Simulation summary

[DFT-PBEsol] γ-Si₃N₄: energy relative to the P63/m structure = 76.80 meV/atom